Calculated properties

BaAg4Se3 [Cmcm, orthorhombic], temperature: 600, carriers: holes, doping: 19 by r2SCAN -> μh (AMSET, 600 K, second-best axis) 4 cm² V⁻¹ s⁻¹, relative contribution of polar optical phonons to hole scattering in the pure crystal at 600 K 99 %, Fröhlich scattering rate for holes in the pristine material at 600 K 292.3 per ps, AMSET carrier mobility at a p-type doping level of 10¹⁹ cm⁻³ and T = 600 K 13 cm² V⁻¹ s⁻¹, σ (p = 10¹⁹ cm⁻³, 600 K, AMSET) 21 S/cm, peak thermoelectric power factor (PF) for holes along the most favorable axis calculated with AMSET at 600 K 7.9 μW/(cm K²)
Ca4Ag2O7 [P21/c], temperature: 600, carriers: holes, doping: 19 by r2SCAN+U -> μh (AMSET, 600 K, second-best axis) 4 cm² V⁻¹ s⁻¹, relative contribution of polar optical phonons to hole scattering in the pure crystal at 600 K 94 %, Fröhlich scattering rate for holes in the pristine material at 600 K 320.3 per ps, AMSET carrier mobility at a p-type doping level of 10¹⁹ cm⁻³ and T = 600 K 4 cm² V⁻¹ s⁻¹, σ (p = 10¹⁹ cm⁻³, 600 K, AMSET) 6 S/cm, peak thermoelectric power factor (PF) for holes along the most favorable axis calculated with AMSET at 600 K 5.9 μW/(cm K²)